Simulation summary

Task: estimate the HSE06 result for ordered Zn$_{0.2}$Cd$_{0.8}$S$_{0.2}$Se$_{0.8}$ (space group Imm2, no. 44) (remark: doubtful: it includes the strain energy of another functional's geometry).
Answer: enthalpy of formation -0.8 eV per atom

Q: What does HSE06 give for Y2AsBi (space group P4/nmm)?
A: The enthalpy of formation is -1.0 eV per atom.

Task: estimate the GFN1-xTB (tight binding) result for ordered Ga$_{0.4}$Al$_{0.6}$P$_{0.6}$As$_{0.4}$ (space group Imm2, no. 44).
Answer: lowest optical-branch frequency at the BZ center (negative for an imaginary mode) 67.25 cm⁻¹

Q: What does AM05 give for FeCr$_3$W$_2$ (space group Amm2, no. 38)?
A: The density of states within about 0.2 eV of the Fermi energy is 0.987 states/eV per atom, the spin polarization around the Fermi energy is 34.94 % and the maximum site-projected spin moment is 1.744 Bohr magnetons.

Q: What does r2SCAN give for Ca3MgO4 (space group Cmmm) (-1.6% uniaxial strain along [001])?
A: The V/N is 13 Å³ per atom.

Q: What does PBEsol give for RuMoV$_2$ (space group Fm-3m, no. 225) (in the Nb$_2$MoRu lattice)?
A: The calculated electronic band gap is 0.0 eV.

Task: estimate the LAK result for K2BaSrI6 (space group R3).
Answer: conduction-band effective mass 0.36 m₀

Q: What does HSE06 give for CuAuZr$_2$ (space group I4/mmm, no. 139)?
A: The calculated electronic band gap is 0.0 eV.

Task: estimate the OFR2 result for TiAg$_2$Cs$_2$Te$_4$ (space group C222, no. 21).
Answer: enthalpy of formation -0.8 eV per atom

Task: estimate the PBEsol result for Ca2IrInN (space group P4/mmm) (remark: without LO-TO splitting).
Answer: highest-frequency Γ mode without LO–TO splitting 798 cm⁻¹

Q: What does r2SCAN give for Cr2InB (space group P63/mmc) (on the lattice of Cr2AlB)?
A: The calculated electronic band gap is 0.0 eV.

Q: What does LDA give for Sn5S2Se2Te (space group R3m)?
A: The enthalpy of formation is -0.4 eV per atom.

Q: What does CHGNet 0.3.0+D3(BJ) (machine-learned potential) give for AuO$_2$F$_6$ (space group P-1, no. 2) (at a pressure of 4 GPa)?
A: The lowest optical-branch frequency at the BZ center (negative for an imaginary mode) is 90.41 cm⁻¹.

Task: estimate the PBEsol result for Cu2GaBSe4 (space group I-4) (remark: doubtful).
Answer: mean high-frequency relative permittivity 10.69 and direction-averaged n(0) 3.269

Task: estimate the AM05 result for SrK$_2$SiO$_4$ (space group I-42m, no. 121).
Answer: V/N 17 Å³ per atom

Task: estimate the r²SCAN+D3(BJ) result for SnInTe$_3$ (space group P-31m, no. 162).
Answer: V/N 35 Å³ per atom

Task: estimate the BEEF-vdW result for HfCdAs$_2$ (space group R-3m, no. 166) (in the MgHfAs$_2$ lattice).
Answer: density of states within about 0.2 eV of the Fermi energy 0.255 states/eV per atom and Fermi-surface average of v$_F$ 5.409 10⁵ m/s

Task: estimate the r2SCAN result for Pd$_2$Nb (space group Immm, no. 71) (-3% biaxial strain in (100), no Poisson relaxation).
Answer: avg. NN distance r$_{NN}$ 2.719 angstrom, minimum first-shell coordination distance d$_{min}$ of Nb 2.719 angstrom and longest Nb bond length in the first coordination shell 2.827 angstrom

Task: estimate the r²SCANh result for Al$_2$Sr$_3$As$_3$P (space group C2, no. 5).
Answer: calculated electronic band gap 2.0 eV

Task: estimate the WC result for In4Te3N (space group Pm-3m) (remark: doubtful: it includes the strain energy of another functional's geometry).
Answer: mixing energy relative to InTe and InN in the Fm-3m structure 480.6 meV/atom

Q: What does AM05 give for Ag$_2$RbFrTe$_2$ (space group P-3m1, no. 164)?
A: The conduction-band effective mass is 0.06 m₀.

Task: estimate the PBEsol result for Sc$_2$GeMoO$_8$ (space group I-4, no. 82).
Answer: static dielectric constant κ 23

Task: estimate the RS-DDH result for PbSnSi$_2$O$_8$ (space group Cmm2, no. 35).
Answer: calculated electronic band gap 3.1 eV

Q: What does r2SCAN give for CoCd$_4$ (space group I4/m, no. 87) ((001) biaxial strain, ε = +2.25%) (remark: doubtful; without LO-TO splitting)?
A: The highest-frequency Γ mode without LO–TO splitting is 218 cm⁻¹.